* dititanium nitride in P42/mnm, Ti-site Hf: RPBE on r2SCAN geometries (remark: not checked against measurements) solution energy (against bulk Hf and bulk Ti) 0.46 eV
* Mo3Al in Pm-3n, Al-site Ca: DFT (r2SCAN) (remark: not checked against measurements) solution energy (against bulk Ca and bulk Al) 4.91 eV
* divanadium nitride in P-31m, F at a vacancy trap on the V sublattice, F with 3 V and 1 N neighbors, incl. V vacancy formation, μ_F from HF with H2 as product, μ_V from pure V: RPBE on rescaled r2SCAN geometries (remark: not checked against measurements) solution energy (without zero-point energy) 3.29 eV, solution energy (with zero-point energy from r2SCAN) 3.24 eV
* Ru2Al3 in I4/mmm, Ru-site Cu: PBEsol on r2SCAN geometries (remark: not checked against measurements) solution energy (against bulk Cu and bulk Ru) 1.07 eV
* PtAl2 in Fm-3m, Ag on Al's site, rich limits set by the pure elements or spontaneous vacancies, ignoring other compounds: optB86b-vdW on r2SCAN geometries (remark: not checked against measurements) solution energy (Pt-rich, Ag from bulk Ag) 0.26 eV, solution energy (Al-rich, Ag from bulk Ag) 1.58 eV
* Si28B24N54C8H10 model of amorphous SiBCN with 8 at.% hydrogen, one Xe atom, guest in the most stable position of one cell, its centre 3.09 Å from the nearest atom of the empty glass, nearest guest–host pair Xe–H at 3.10 Å: r2SCAN on r2SCAN+rVV10 geometries (remark: not checked against measurements; the glass is a bond-switching model) solution energy (from the free gas, negative if bound) -0.12 eV
* amorphous Si44O66 (SiOₓ, x = 1.5), one HF molecule, guest in the most stable position of one cell, its centre 2.63 Å from the nearest atom of the empty glass, nearest guest–host pair H–O at 1.70 Å: rev-vdW-DF2 on r2SCAN+rVV10 geometries (remark: not checked against measurements; the glass is a bond-switching model) solution energy (from the free gas, negative if bound) -0.52 eV
* interstitially incorporated Sr in amorphous Si2N2O, q = +1, midgap Fermi level, mean over the most stable site in each supercell: r2SCAN+rVV10 on r2SCAN geometries (remark: not checked against measurements; a learned potential made the glass; charge or spin leaves the guest in some cells; the guest binds to a flaw of the glass in some cells) solution energy (against bulk Sr) -2.02 eV, solution energy (against a free Sr atom) -4.00 eV
* purple plague in Fm-3m, Au-site Co: PBEsol on r2SCAN geometries (remark: not checked against measurements) solution energy (against bulk Co and bulk Au) 0.27 eV
* interstitially incorporated Fe in amorphous Si3N4, q = +3, midgap Fermi level, mean over the most stable site in each supercell: r2SCAN+rVV10 on r2SCAN geometries (remark: not checked against measurements; a learned potential made the glass; charge or spin leaves the guest in some cells; the guest binds to a flaw of the glass in some cells) solution energy (against bulk Fe) 4.01 eV, solution energy (against a free Fe atom) -0.87 eV
* ScAl in Pm-3m, Al-site Pd, chemical potentials bounded by the elemental phases or spontaneous vacancy formation, competing compounds not considered: PBEsol on r2SCAN geometries (remark: not checked against measurements) solution energy (Sc-rich, Pd from bulk Pd) -1.51 eV, solution energy (Al-rich, Pd from bulk Pd) -0.58 eV
* titanium monosilicide in Pnma, Ti-site Hf, chemical potentials bounded by the elemental phases or spontaneous vacancy formation, competing compounds not considered: PBEsol on r2SCAN geometries (remark: not checked against measurements) solution energy (Ti-rich, Hf from bulk Hf) 0.10 eV, solution energy (Si-rich, Hf from bulk Hf) -1.61 eV